First-principles data

PBE predicts that CrLaSe$_{3}$ (Pnma) has a volume of 22.6 Å³/atom.